Simulation summary

Task: estimate the HSE06 result for monoclinic Ag<sub>5</sub>CrF<sub>8</sub> (No. 14).
Answer: calculated smallest valence-to-conduction band separation at the same k-point 2.42 eV

Experimentally, CdS (greenockite, P63mc) has a band gap of 2.4 eV.
Task: estimate the HSE06 result for tetragonal CdS (No. 136).
Answer: calculated smallest valence-to-conduction band separation at the same k-point 2.33 eV